Simulation summary

formula  space group  system  functional  remark  result
ordered Mg0.4Hg0.6Te0.8Se0.2  I-4m2  -  DFT-HSE06  -  volume 33.0 Å³/atom
W2SeTe3  P-3m1  neutral W-on-Te antisite (site 1 of 3), 48-atom cell  DFT-r2SCAN  doubtful  net spin moment of the cell 0.222 μB; largest spin moment on one atom 0.057 μB